Task: estimate the DFT-r2SCAN result for TiNb5 (C2/m).
Answer: Ti-3d N(E_F) per eV per Ti atom 1.82 and Nb-4d N(E_F) per eV per Nb atom 1.23

Q: What does DFT-r2SCAN give for MgZrPtCu (F-43m)?
A: The Zr-4d N(E_F) per eV per Zr atom is 1.37, the Pt-5d N(E_F) per eV per Pt atom is 0.23 and the Cu-3d N(E_F) per eV per Cu atom is 0.20.

Q: What does DFT-r2SCAN give for La2Pt3AuSb4 (P-4m2)?
A: The La-5d N(E_F) per eV per La atom is 0.31, the La-4f N(E_F) per eV per La atom is 0.11, the Pt-5d N(E_F) per eV per Pt atom is 0.17, the Au-5d N(E_F) per eV per Au atom is 0.071, the Sb-5s N(E_F) per eV per Sb atom is 0.028 and the Sb-5p N(E_F) per eV per Sb atom is 0.23.

Q: What does DFT-r2SCAN give for IrPd2In4 (I4/mmm)?
A: The Ir-5d N(E_F) per eV per Ir atom is 1.23, the Pd-4d N(E_F) per eV per Pd atom is 0.29, the In-5s N(E_F) per eV per In atom is 0.075 and the In-5p N(E_F) per eV per In atom is 0.40.

Q: What does r2SCAN+rVV10 give for CsAgScTe3 (P21/m)?
A: The Ag-4d N(E_F) per eV per Ag atom is 0.12, the Sc-3d N(E_F) per eV per Sc atom is 0.12, the Te-5s N(E_F) per eV per Te atom is 0.005 and the Te-5p N(E_F) per eV per Te atom is 0.47.

Q: What does DFT-r2SCAN give for Eu5O4(SeO3)2I3 (C2/m)?
A: The Eu-5d N(E_F) per eV per Eu atom is 0.035, the Eu-4f N(E_F) per eV per Eu atom is 1.62, the Se-4p N(E_F) per eV per Se atom is 0.021, the I-5p N(E_F) per eV per I atom is 0.61 and the O-2p N(E_F) per eV per O atom is 0.066.

Task: estimate the DFT-r2SCAN result for NbFe4Ag (F-43m).
Answer: Nb-4d N(E_F) per eV per Nb atom 0.96, Fe-3d N(E_F) per eV per Fe atom 1.03 and Ag-4d N(E_F) per eV per Ag atom 0.13

Q: What does DFT-r2SCAN give for BaPt2ZnSn (I-4m2)?
A: The Ba-5d N(E_F) per eV per Ba atom is 0.46, the Pt-5d N(E_F) per eV per Pt atom is 0.33, the Zn-3d N(E_F) per eV per Zn atom is 0.006, the Sn-5s N(E_F) per eV per Sn atom is 0.067 and the Sn-5p N(E_F) per eV per Sn atom is 0.73.